Crystal; Symmetry; Case; Theory; Work function [eV]
La7Bi3N2; Cmmm; (010) surface, 12.7 Å film; PBEsol; 2.69
monoclinic ZrTiMo2C4(010) surface; C2/m, no. 12; d_slab = 7.7 Å; PBEsol; 3.84
Ta2AuAl; -; film, in (110) orientation,, ~8 Å thick; r2SCAN; 4.53
monoclinic PtPdZn4(100) surface; C2/m, no. 12; d_slab = 12.2 Å; PBEsol; 3.97
tetragonal Ti5Te4(110) surface; I4/m, no. 87; d_slab = 7.1 Å; HISS; 3.98
orthorhombic LaCo2Ga5(010) surface; Immm, no. 71; d_slab = 10.2 Å; HSE06; 3.91
tetragonal LaPd4Sn2(101) surface; I4/mcm, no. 140; d_slab = 5.8 Å; r2SCAN; 3.94
Pd2Zn5; -; (100) film, about 13 Å thick; GAM; 4.20